Calculated properties

formula & symmetry & system & method & result \\
\hline
Sn$_2$S$_3$Se & P$\bar{1}$ & two-dimensional (2D) nanosheet, 2-layer slab & HSE06+D3 & cleavage energy 0.21 J/m2 \\
CaNb$_3$O$_6$ & Immm & point defect Cl$_{\mathrm{O}}$ (site 3 of 3), site fraction 1/24 & DFT (PBEsol) & electronic DOS in a window of about ±0.4 eV centered on the Fermi energy 0.371 states/eV per atom \\